Computed values

Calculations on the reaction [C4H3N]H* + HfCp(NMe2)3 → [C4H3N]Hf(C5H5)(NMe2)2* + HNMe2 (HfCp(NMe2)3 = (cyclopentadienyl)tris(dimethylamido)hafnium) at a full inhibitor layer of pyrrole (bound by pyrrole → C4H4N* + ½ H2; 4.7 per nm²), less one molecule per cell, on pristine W(110) (1.48 nm² periodic slab model) with r2SCAN+rVV10 (remark: not checked against measurements; from a constrained structure, not a true saddle) yield a transition-state energy (relative to the separated reactants) of -0.44 eV and an activation barrier (from the adsorbed state) of 0.75 eV. Calculations on the reaction O-H* + HfCl4 → O-HfCl3* + HCl at a full inhibitor layer of bis(dimethylamino)dimethylsilane (bound by SiMe2(NMe2)2 + H* → SiC4H12N* + C2H7N; 2.1 per nm²) on amorphous SiO2 with 4.1 OH per 100 Å² of surface (1.45 nm² periodic slab model) with optB88-vdW//r2SCAN+rVV10 (remark: not checked against measurements; one patch of a glass that a learned potential made; the slab has a lower form; the top may be a constrained point on the way into the layer) yield a transition-state energy (relative to the separated reactants) of -0.53 eV and a shift of the transition-state energy by the inhibitor (inhibited less uninhibited surface, each at its best site) of 0.16 eV. With optB88-vdW//r2SCAN+rVV10, we obtain for the reaction Ru(EtCp)(NC4H4) → Ru(EtCp)* + NC4H4* (Ru(EtCp)(NC4H4) = (ethylcyclopentadienyl)(pyrrolyl)ruthenium) at a full inhibitor layer of aniline (bound by aniline → C6H6N* + ½ H2; 1.9 per nm²), less one molecule per cell, on bare Ru(0001) (1.57 nm² cell) (remark: not checked against measurements) a transition-state energy (relative to the separated reactants) of -2.54 eV, an activation barrier (from the adsorbed state) of 0.72 eV, a shift of the transition-state energy by the inhibitor (inhibited less uninhibited surface, each at its best site) of 0.60 eV and a reaction energy (from the separated reactants to the adsorbed products) of -2.71 eV. Calculations on the reaction N-H* + WF6 → N-WF5* + HF at a full inhibitor layer of acetylacetone (enol) (bound by Hacac + NH2* → C5H7O2* + NH3; 3.4 per nm²) on amorphous Si3N4 surface with 4.3 NH2 nm⁻² and 4.3 NH nm⁻² (1.16 nm² periodic slab model) with optB88-vdW//r2SCAN+rVV10 (remark: not checked against measurements; a structure isn't fully relaxed; from a constrained structure, not a true saddle; its edge-sharing tetrahedra may be unusually reactive; one patch of a glass that a learned potential made; the slab has a lower form) yield a transition-state energy (relative to the separated reactants) of 3.31 eV, an activation barrier (from the adsorbed state) of 3.76 eV and a shift of the transition-state energy by the inhibitor (inhibited less uninhibited surface, each at its best site) of 3.80 eV.